{"formula": "diamond cubic silicon", "case": "H(i), charge 0, spin 1/2, about D3d symmetry, nucleus: Si with 4 Si at 2.34 to 2.36 Å, 3.55 Å from the atom with the most spin, mean of 6 alike", "xc": "r²SCAN on HSE06 geometries", "remark": "this charge is never the stable one; probably depends on the cell's size; rough, as it's sensitive to the k-mesh; the isotropic part lacks core polarization", "²⁹Si Fermi contact term [MHz]": -10.1, "²⁹Si dipolar hyperfine coupling T (A∥ = a_iso + 2T) [MHz]": 0.64}